Q: What does HSE06 give for Cu2HgSiSe2S2 [C2]?
A: The calculated least direct gap is 1.23 eV and the calculated band gap with spin-orbit coupling is 1.22 eV.

Task: estimate the r²SCAN result for MnCo₈ [I4/mmm, #139].
Answer: calculated band gap 0.00 eV

Task: estimate the r²SCAN+rVV10 result for Sc₆RuBi₂ [P6̄2m, #189] (remark: the magnetic order is undecided).
Answer: net magnetic moment 0.07 μB per atom

Task: estimate the PBE0 result for CoAl24B7N32 [P1] (remark: the magnetic order is undecided).
Answer: largest atomic moment 2.77 μB and magnetisation 0.08 T

Q: What does r²SCAN give for a chlorine interstitial defect (Clᵢ) in HfAl₄C₄ [P3̄m1, #164]?
A: The binding energy of one added Cl atom is -3.99 eV, the volume that one added Cl atom takes up is 22.0 Å³ and the change of the cell's net moment with one Cl atom added is 0.00 μB.

Q: What does G0W0 with spin-orbit coupling give for wolframite-type InNbO₄?
A: The calculated band gap is 5.09 eV.

Q: What does r²SCAN give for a (001)-oriented La₃Tb surface [I4/mmm, #139]?
A: The surface energy is 0.80 J/m².

Task: estimate the r²SCAN result for ZrTiC [Imma, #74].
Answer: volume 15.4 Å³ per atom

Q: What does HSE06 give for MnAl₇W₁₂O₄₈ [P1, #1]?
A: The calculated least direct gap is 3.20 eV.

Task: estimate the r²SCAN result for Zr8Nb7PdC16 [P-1].
Answer: volume 12.1 Å³ per atom

Task: estimate the an optimally tuned hybrid (PBE-based, with a spin-orbit correction) result for Sr₁₄Sn₃As₁₂ [R3, #146].
Answer: calculated excess of the least direct gap over the band gap, by the optimally tuned hybrid 0.02 eV

Q: What does HSE06 give for AgAlP2S6 [C2]?
A: The calculated band gap is 2.82 eV.